Simulation summary

Calculations on Al(N(CH3)2) adsorbed on Al/Ni-terminated NiAl(110) with rev-vdW-DF2 yield a shortest Al-Ni distance (adsorbate Al, surface Ni) of 2.35 Å, a shortest bond from adsorbate Al to surface Al of 2.79 Å, an Al-N bond length of the adsorbed species of 1.78 Å and a C-N bond length of the adsorbed species of 1.45 Å.